Computed values

formula, symmetry, functional, volume [Å³/atom]
C1 Ca2 Fe2 Ge2, "C2/m, No. 12", GGA-PBEsol, 16.2
Cl4 H2 Sn2, "P2_1/c, No. 14", r2SCAN+D3(BJ), 25.2
Cl6 In2 Zr1, "P-3m1, No. 164", r2SCAN+rVV10, 27.0
Cu3 P2 Sc1, "P-3m1, No. 164", rev-vdW-DF2, 13.9